Computed values

compound & space group & system & theory & remark & result \\
\hline
CuZnAl$_2$GeAs$_3$Se$_2$ & C222, orthorhombic & - & r2SCAN & - & volume 22.2 Å³/atom \\
Mg2Zn9GeF24 & C2/m & - & HSE06 & - & calculated band gap with spin-orbit coupling 4.80 eV; density 4.50 g/cm³; energy above competing phases 32 meV/atom \\
Co$_2$NiSn$_3$ intermetallic & P6/mmm, hexagonal & (0001) facet & r2SCAN & - & surface energy 0.94 J/m2 \\
gold indium oxide (AuInO$_2$) & P6$_3$/mmc, hexagonal & - & r2SCAN & - & volume 14.8 Å³/atom \\
TaRe$_7$Te$_8$Se$_8$Cl$_{32}$ & P1, triclinic & - & HSE06+D3 & the magnetic order is undecided & largest atomic moment 0.59 μB; magnetisation 0.02 T; lead of parallel spins over the best other order 27 meV per magnetic atom \\
RbPtGa$_6$ intermetallic & P4/mmm, tetragonal & (2 1 1) facet & r2SCAN & - & work function 3.45 eV \\
lanthanum neodymium oxide (La$_4$Nd$_2$O$_9$) & P$\bar{3}$m1, trigonal & (0001) facet, against: Si & r2SCAN & about 0.4 eV less on a face of like energy; 4f levels left out & semilocal ionisation energy 5.70 eV; semilocal electron affinity 1.47 eV \\
Zr2TeS3 & P-3m1 & - & r²SCAN+rVV10 & - & shear modulus 22 GPa; Young's modulus 53 GPa \\